Fe7Co4Ni3 (P4mm, #99) (+2.25% shear deformation between [110] and [001]) was studied in EAM (force field), where its elastic strain energy equals 2.140 meV/atom and its shear stress τ equals 2.658 GPa.
W3GeSi5 (Cm) (-2% biaxial strain in the (010) plane) was studied in DFT-PBEsol, where its elastic strain energy equals 21.10 meV/atom and its mean in-plane normal stress in the tension-positive convention equals -12.93 GPa.
LiMg6MnO8 (P4/mmm, #123) (biaxially strained by +2% in the (100) plane, cell otherwise fixed) was studied in PET-OMat-S (machine-learned potential), where its elastic strain energy equals 7.685 meV/atom and its mean in-plane normal stress in the tension-positive convention equals 6.019 GPa.
MnFeCo6 (P4/mmm, #123) (biaxially strained by +1.6% in the (110) plane, cell otherwise fixed) was studied in SevenNet-0 (machine-learned potential), where its elastic strain energy equals 5.958 meV/atom and its mean in-plane normal stress in the tension-positive convention equals 5.425 GPa.